First-principles data

PET-OMat-S (machine-learned potential) gives Ba2CoGe (barium cobalt germanide) (No. 160) an E_form of -0.2 eV/atom.